First-principles data

a SnHgSr3S4F4(100) slab [C2221] was studied in r2SCAN, where its ionization potential equals 6.25 eV.

Within r2SCAN, SrRbBO3 [P213] is found to have a bulk modulus of 35 GPa.

Within r2SCAN, Ba3TiO6 [I4/mcm] is found to have a shear modulus of 36 GPa and a Young's modulus of 92 GPa.

a TaGaIn3Ni8Te8(0001) slab [P63/mmc] (NSP calculation) was studied in r²SCAN+rVV10, where its surface energy equals 0.91 J/m².

The (11-23) surface of Mn3CoSi4 [R3] was studied in r2SCAN, where its surface energy equals 1.82 J/m².

Within r2SCAN, PaTh6La2S10 [C2/m] is found to have a largest atomic moment of 0.96 μB, a magnetisation of 0.00 T, a size of the spin polarisation at Fermi level of 0.00 % and a lead of parallel spins over the best other order of -19 meV per magnetic atom.

AlMg11K12Te12SCl11 [P1] was studied in r²SCAN+rVV10, where its net moment equals 0.00 μB per atom.

Within r2SCAN, the (01-12) surface of Ba2Pt3Ag8Cd6 [R-3m] is found to have a surface energy of 0.84 J/m².

Li2CdAl4Te8 [C2] was studied in r²SCAN+rVV10, where its density equals 4.49 g/cm³, its energy above competing phases equals 15 meV/atom and its cohesive energy equals 3.32 eV/atom.

The (100) surface of YPt2Cu7Au3 [Imm2] was studied in r2SCAN, where its work function equals 4.50 eV.

RaBe2As2 [I4/mmm] was studied in HSE06, where its theoretical band gap equals 0.87 eV.

Within r2SCAN, Co3IrSb4S4 [R3] is found to have a net moment of 0.00 μB per atom.